Pt₂GaSb (P-6m2)
functional: r2SCAN
real relative permittivity (n² − k²) at 633 nm: -7.5
ε2 at 633 nm: 14

TaNbW₆ (Cmmm)
functional: r2SCAN
volume: 16.3 Å³ per atom